1. Au3AlGa2O6 [C2/m]: PBEsol heat of formation -1.46 eV per atom
2. tetragonal Al2Te5 [I4/m, #87]: PET-OMAD-S (machine-learned potential) heat of formation -0.29 eV per atom
3. rhombohedral ScLiSe2 [R3m, #160]: optB88-vdW heat of formation -1.64 eV per atom
4. hexagonal Sc3PdGa3Ge2 [P-62m, #189]: HSE06 heat of formation -0.82 eV per atom
5. tetragonal NdInOSe2 [P4/nmm, #129]: MACE-MPA-0 (machine-learned potential) heat of formation -1.80 eV per atom
6. rhombohedral LaNiZnGa [R3m, #160]: HSE06 heat of formation -0.47 eV per atom
7. TaNbGe3As [Cm]: r2SCAN heat of formation -0.08 eV per atom
8. trigonal PdIn2SnBi [P3m1, #156]: HSE06 heat of formation -0.16 eV per atom